DFT results

r2SCAN meta-GGA gives an O atom (bonded to 1 In, 1 Ga and 1 Zn; 3.03 Å from the defect) at interstitial H (charge -1; as H on metal; nearest metals Zn at 1.8 Å, In at 1.9 Å, In at 2.8 Å, Ga at 2.8 Å and In at 3.1 Å) in a-InGaZnO4 at a low density of 5.24 g/cm³ (remark: such values missed their lab check; a learned potential made the glass; usually not the lowest form at this charge) an electric quadrupole coupling constant C_Q of the O-17 nucleus of 4.34 MHz and an electric field gradient asymmetry parameter of 0.33. HSE06 on r2SCAN geometries gives an O atom (bonded to 3 In; to 3 In and 1 Zn without the defect; 2.99 Å from the defect) at an O vacancy holding one H (charge -1; as H on metal; the missing O was bonded to 4 In; nearest metals In at 1.9 Å, In at 2.2 Å, In at 2.3 Å, In at 2.7 Å and Zn at 2.9 Å) in amorphous In-Zn oxide (In:Zn = 1:2) (remark: such values missed their lab check; a learned potential made the glass; it may ionize in a larger cell; metals trap two of the electrons, and in HSE06 such forms are almost never as stable as charge +1) an electric quadrupole coupling constant C_Q of the O-17 nucleus of 2.97 MHz.